compound  symmetry  functional  calculated band gap E<sub>g</sub> [eV]
UH2Cl2  #166  HSE06  2.6